Crystal  Method  d_TS(H–H) of the breaking bond [Å]  Length of the forming H-I bond in the transition state [Å]  Magnitude of the imaginary vibrational wavenumber at the saddle point, slab kept rigid [1/cm]  q_ads(TS), net Bader charge [e]  Zero-point vibrational energy correction to the forward reaction barrier [eV]
surface reaction H2* + I* → HI* + H* on the Si-terminated Mo5Si3(110) surface  rev-vdW-DF2  1.45  1.75  455  -0.57  0.00